Calculated properties

[ωB97M-V/SMD//B3LYP-D4] H2O2-induced oxidation in water of the Ge–Si linkage in a Ge(SiH3)(OH)2–SiH3 cluster representing SiGe, multistep oxidation in 1 M etchant with 6 extra explicit solvent waters (remark: this method missed its lab check; no saddle was found, so a constrained structure stands in for it): ΔG(TS3, Ge–Si cleavage) vs. separated reactants at 25 °C = 44.9 kJ/mol
[ωB97M-V/SMD//B3LYP-D4] acid hydrolysis of the Si–O bond in the SiO2 cluster model SiF3-OSiH3 by aqueous H3O⁺, 1 extra explicit H2O, etchant concentration 1 mol/L, stepwise via adduct (remark: this method missed its lab check; in ωB97M-V/SMD it lies below a neighboring minimum, so is no barrier from that side; with so few waters the separated reactants lie too high, so the etchant seems too reactive): ΔG(TS3, Si–O cleavage) vs. separated reactants at 25 °C = 76.9 kJ/mol